At the TPSS level, Cu5SnSi (space group P4/mmm) shows a mean density of states in a window of roughly ±0.2 eV centred on E_F of 0.291 states/eV per atom. According to DFT-PBEsol, barium vanadium oxide (Ba3V2O6) (space group I4/mmm) has a total magnetic moment per atom of 0.3 μ_B/atom. At the hybrid DFT (HSE06) level, Nb2MoPt intermetallic (space group P4/mmm) shows a lowest zone-center optical phonon frequency (negative if imaginary) of 112.6 1/cm. According to MACE-MPA-0+D3(BJ) (machine-learned potential), SnGe5Se12 (space group C2) (+2% uniaxial strain along [100], other dimensions held) has a strain energy of 1.480 meV per atom and a longitudinal stress in uniaxial tension (+) or compression (−) of 0.817 GPa. At the DFT (r2SCAN) level, ordered CsGa0.5In0.5I3 (space group P4/mmm) (at the lattice parameters of Cs2LuInI6) shows an average distance from each atom to its closest neighbor of 3.297 Å and a ⟨d⟩ from the Ga site to its 6 NNs of 3.186 Å. At the HSE12s level, Fr3RbNa2BiAs (space group P3m1) shows a calculated electronic band gap of 0.2 eV. According to rVV10, C2H4N2S2 (space group P21/c) (P = 2 GPa) (remark: doubtful) has a conduction-band effective mass of 1.56 m_e. According to DFT (LDA), FePt4Pd intermetallic (space group P4/mmm) (magnetic ordering: UUD) has a total magnetic moment per atom of 0.1 μ_B/atom.